- Pd9Au2Zn (P4/mmm, No. 123), substitutional lithium on the palladium site (LiPd) (site 1 of 4), site fraction 1/18: r2SCAN energy of substitution -0.9 eV
- VWRh6 (P-6m2, No. 187), substitutional titanium on the vanadium site (Ti(V)), site fraction 1/6: PBEsol density of electronic states g(E) within roughly 0.4 eV on either side of the Fermi level 0.675 states/eV per atom
- BaAlGe (P-6m2), neutral Ba vacancy, 24-atom cell, from the pure elements: r2SCAN (remark: doubtful: it includes the strain energy of another functional's geometry) defect formation enthalpy ΔHf 2.8 eV
- Ti3Nb3Ge2Si (P-62m), (10-10) surface, 17.7 Å film: HSE12s density of electronic states g(E) within roughly 0.2 eV on either side of the Fermi level 0.391 states/eV per atom
- Hf3Zr3CoIn2 (P-62m, No. 189): r2SCAN lattice parameter along the a axis 8.076 Å, lattice constant c 3.355 Å, mass per unit volume 9.621 g/cm³, mean NN distance 2.821 Å, In–neighbour distance averaged over the 11 closest atoms 3.107 Å
- Pb3SSeTe (P3m1, No. 156), substitutional bromine on the selenium site (BrSe) (site 2 of 2), site fraction 1/6: r2SCAN energy of substitution 0.1 eV
- CdCo2F6 (P-31m), (10-10) surface, 9.0 Å film: PBEsol surface energy per unit area 0.7 J/m²
- rhombohedral Bi (R-3m): r2SCAN lattice parameter along the a axis 4.535 Å, lattice constant c 12.39 Å [expt.: a = 4.53, c = 11.8 Å (rhombohedral)]
- MgIrCoAl(110) (F-43m, No. 216), film 16.8 angstroms in thickness: r2SCAN (remark: doubtful) workfunction 4.3 eV
- Pt3Cu (R-3m, No. 166): PBEsol lattice parameter along the a axis 2.722 Å, lattice constant c 26.62 Å, mass per unit volume 18.91 g/cm³, mean NN distance 2.642 Å, closest atom–atom distance 2.616 Å
- Zr2Sb (I4/mmm, No. 139), neutral zirconium vacancy (VZr) (8-fold site), 30-atom simulation cell: r2SCAN density of electronic states g(E) within roughly 0.4 eV on either side of the Fermi level 0.702 states/eV per atom
- GaAlNP (Cm, No. 8), substitutional antimony on the phosphorus site (SbP) (site 2 of 3), site fraction 1/9: LDA (remark: doubtful: it includes the strain energy of another functional's geometry) energy of substitution 2.5 eV
- RhPt2Ge4 (C2/m), (010) surface, 6.7 Å film: SevenNet-0 (machine-learned potential) surface energy per unit area 0.8 J/m²
- Mg2ZrTiN4 (P2/m, No. 10), neutral zirconium vacancy (VZr), 48-atom cell, chemical potentials of the pure elements: r2SCAN defect formation enthalpy ΔHf 11.1 eV
- A15 Ta3Au, substitutional vanadium on the gold site, 25% V-doped: HSE06 density of electronic states g(E) within roughly 0.4 eV on either side of the Fermi level 0.530 states/eV per atom
- perite (PbBiO2Cl), (110)-oriented surface, film 20.4 angstroms in thickness: LDA electron affinity χ 3.7 eV